beta-Ga2O3 [C2/m], Bi on Ga's site, charge +1, spin 1/2, on the Ga site with 6 O at a mean 2.00 Å, about Cs symmetry, nucleus: Ga with 4 O at 1.81 to 1.85 Å, 3.44 Å from the atom with the most spin, mean of 2 alike | DD-PBE0 on HSE06 geometries (remark: the isotropic part lacks core polarization) | gallium-69 contact hyperfine constant: 13.1 MHz | anisotropic part (A∥ − a_iso)/2 of the ⁶⁹Ga hyperfine interaction: 2.02 MHz
wurtzite GaN [P63mc, #186], defect pair of Fe at the Ga position and S at the N position, charge +1, spin 5/2, about C3v symmetry, nucleus: Ga with 4 N at 1.94 to 1.96 Å, 3.23 Å from the atom with the most spin, mean of 6 alike | DFT-HSE06 (remark: the isotropic part lacks core polarization) | gallium-69 contact hyperfine constant: 7.40 MHz | anisotropic part (A∥ − a_iso)/2 of the ⁶⁹Ga hyperfine interaction: 1.14 MHz